Simulation summary

| formula | symmetry | case | method | median speed of the phonons responsible for heat conduction along the easiest heat-flow direction [km s⁻¹] | median lifetime of phonons carrying heat along the best-conducting direction [ps] |
|---|---|---|---|---|---|
| LaPaN2Te | I4mm | at 600 kelvin | DFT (r2SCAN) | 1.9 | 3.3 |